First-principles data

| Crystal | Symmetry | Theory | Result | experiment |
|---|---|---|---|---|
| monoclinic TiO₂ (titanium dioxide) | C2/m | r²SCAN | K_0 99 GPa | TiO2 (rutile, P42/mnm): bulk modulus = 222 GPa (isothermal, K' fixed at 4, high-pressure compression) |
| monoclinic Ge₂AsS₂ | C2/m | vdW-DF-cx | net magnetization 0.00 μ_B/atom | - |